r²SCAN predicts that Gd3ZnO (space group Pm-3m) has a minimum Gd–O interatomic distance of 2.39 angstrom and a minimum Gd–Zn interatomic distance of 3.38 angstrom.
r²SCAN predicts that IrGa2Sn (space group Cmcm) has a minimum Ir–Sn interatomic distance of 2.62 angstrom and a shortest Ga–Ga bond length of 2.63 angstrom.
r²SCAN+U predicts that SnV(PO4)2 (space group P2_1/m) has a minimum P–O interatomic distance of 1.49 angstrom, a minimum Sn–O interatomic distance of 2.00 angstrom and a minimum V–O interatomic distance of 2.07 angstrom.
r²SCAN gives PdAu2Al6 (space group Immm) a minimum Pd–Al interatomic distance of 2.54 angstrom and a minimum Au–Al interatomic distance of 2.60 angstrom.
r²SCAN predicts that ZrZnIn (space group Cmmm) has a minimum Zr–Zn interatomic distance of 2.90 angstrom and a minimum Zn–In interatomic distance of 2.99 angstrom.
r²SCAN+rVV10 gives Cs4Rb3NaH8 (space group R-3m) a minimum Na–H interatomic distance of 2.78 angstrom, a minimum Rb–H interatomic distance of 2.93 angstrom and a minimum Cs–H interatomic distance of 3.07 angstrom.
r²SCAN gives Y4RhGa (space group C2/c) a minimum Y–Rh interatomic distance of 2.77 angstrom and a minimum Y–Ga interatomic distance of 3.05 angstrom.
r²SCAN gives LaAg2IrO6 (space group P2_1/c) a minimum Ir–O interatomic distance of 1.90 angstrom, a minimum Ag–O interatomic distance of 2.23 angstrom and a minimum La–O interatomic distance of 2.36 angstrom.